DFT results

HSEsol run on CsNa2Zn3Sb3 in P-6m2 finished: computed bandgap = 0.86 eV
r2SCAN+rVV10 run on GdHSe2 in Cmc21 finished: D_calc = 4.92 g/cm3, E_compound − E_competing phases = 86 meV atom⁻¹, E_coh = 4.31 eV atom⁻¹
r2SCAN+rVV10 run on Na4Fe2OsAs4 in I-42m finished: volume = 19.9 Å3/atom
HSE06 hybrid DFT run on Tl2CaSnTe4 in I-42m finished: magnetic moment per atom = 0.00 μ_B/atom
DFT (PBE) run on Pd5Ga3 in Pbam finished: compression modulus = 146 GPa
r2SCAN meta-GGA run on LiLuO2 in C2/c finished: formation energy = -3.15 eV atom⁻¹
r2SCAN meta-GGA run on YCo4B in P6/mmm, spin polarisation off finished: formation energy = -0.07 eV atom⁻¹
r2SCAN meta-GGA run on Sr2LaSbO6 in P21/c finished: D_calc = 5.85 g/cm3, E_compound − E_competing phases = -5 meV atom⁻¹, E_coh = 5.56 eV atom⁻¹ [expt.: Sr2LaSbO6 (cubic, Fm-3m): density 5.91 g/cm³]
r2SCAN meta-GGA run on HfFe3Co8Al4 in Pm-3m finished: volume = 11.9 Å3/atom
r2SCAN+rVV10 run on Mg2Te in I-4m2 finished: formation energy = -0.22 eV atom⁻¹
r2SCAN+rVV10 run on Cs2Te3 in Cmc21 finished: volume = 44.6 Å3/atom
r2SCAN meta-GGA run on La2Pt2Sn in Immm finished: computed bandgap = 0.00 eV
r2SCAN+U+rVV10 run on VBr3 in R-3c finished: volume = 25.2 Å3/atom
DFT (PBE) run on Na4CO4 in I-42m finished: volume = 14.9 Å3/atom
r2SCAN+rVV10 run on Cs4FeO3 in P-1 finished: volume = 25.8 Å3/atom
r2SCAN meta-GGA run on Li7Al12 in F-43m finished: largest atom-resolved magnetic moment = 0.08 μB, μ_0M = 0.02 T, abs((N_↑ − N_↓)/(N_↑ + N_↓)) at E_F = 3 %, energy gain of the FM state over the most stable alternative spin configuration = 40.6 meV per magnetic atom